Simulation summary

We ran HSE06 on the (Ca_Al + Ca_Al) complex in wurtzite AlN (P63mc) (charge 0, spin 1, about C1 symmetry, nucleus: N with 2 Al at 1.84 to 1.85 Å and 2 Ca at 2.21 to 2.27 Å, with the most spin) and found that its ¹⁴N Fermi contact hyperfine constant is 9.39 MHz, its axial part b of the ¹⁴N hyperfine interaction (A∥ = a_iso + 2b) is 18.0 MHz, its ¹⁴N quadrupole coupling constant e²qQ/h is 5.82 MHz, its asymmetry of the EFG tensor is 0.29, its site spin magnetisation (Voronoi-cell integration) is 0.779 electrons and its net s-electron spin within the atom's projector augmented-wave sphere is 0.017 electrons.

When the (Mn_Ga + Be_Ga) complex in hexagonal GaN (charge -1, spin 2, about Cs symmetry, nucleus: N with 1 Be at 1.83 Å, 1 Mn at 1.92 Å and 2 Ga at 1.97 Å, 1.92 Å from the atom with the most spin) is calculated with PBEsol on HSE06 geometries, the ¹⁴N Fermi contact hyperfine constant is -1.92 MHz, the axial part b of the ¹⁴N hyperfine interaction (A∥ = a_iso + 2b) is -1.41 MHz and the site spin magnetisation (Voronoi-cell integration) is -0.004 electrons.

When Cr on B's site in BN (F-43m) (charge -2, spin 5/2, about Td symmetry, nucleus: N with 4 B at 1.53 to 1.58 Å, 4.0 Å from the atom with the most spin, mean of 12 alike) is calculated with r2SCAN on HSE06 geometries (remark: in a test radical the isotropic part was over 25% off the all-electron value), the ¹⁴N Fermi contact hyperfine constant is 2.30 MHz and the axial part b of the ¹⁴N hyperfine interaction (A∥ = a_iso + 2b) is 0.15 MHz.

We ran DD-PBE0 on HSE06 geometries on the (N_O + Al_Si) complex in Si2N2O (Cmc21) (charge 0, spin 1, about C1 symmetry, nucleus: N with 3 Si at 1.69 to 1.74 Å, 2.74 Å from the atom with the most spin) and found that its ¹⁴N Fermi contact hyperfine constant is 0.98 MHz, its axial part b of the ¹⁴N hyperfine interaction (A∥ = a_iso + 2b) is 1.35 MHz, its ¹⁴N quadrupole coupling constant e²qQ/h is -1.89 MHz and its site spin magnetisation (Voronoi-cell integration) is 0.041 electrons.

We ran HSE06 on the (Si_N + Hf_Si) complex in β-Si3N4 (P63/m) (charge -2, spin 1/2, on the N site with 3 Si at a mean 1.74 Å, about C1 symmetry, nucleus: N with 3 Si at 1.70 to 1.81 Å, 4.16 Å from the atom with the most spin) and found that its ¹⁴N Fermi contact hyperfine constant is 20.4 MHz, its axial part b of the ¹⁴N hyperfine interaction (A∥ = a_iso + 2b) is 2.15 MHz, its ¹⁴N quadrupole coupling constant e²qQ/h is -2.25 MHz, its asymmetry of the EFG tensor is 0.10, its site spin magnetisation (Voronoi-cell integration) is 0.054 electrons and its net s-electron spin within the atom's projector augmented-wave sphere is 0.007 electrons.